DFT results

r2SCAN+rVV10 gives h-BN [P63/mmc] (at 600 K) a median speed of heat-carrying phonons along the lowest-κ direction of 2.3 km s⁻¹ and a median lifetime of phonons carrying heat along the worst-conducting direction of 2.0 ps.
r2SCAN+rVV10 gives ordered HgSe0.2S0.8 [P3m1, #156] a formation energy of -0.20 eV per atom.
In the lab, SiO2 (alpha quartz, P3121) shows a formation enthalpy of -910.94 kJ/mol. r²SCAN gives silica (SiO2) [P6322, #182] a formation energy of -3.01 eV per atom.
r2SCAN+rVV10 predicts that Ba2Sb [I4/mmm, #139] has a 1D u_rms(Ba) at 298 K of 0.140 Å and a 1D u_rms(Sb) at 298 K of 0.117 Å.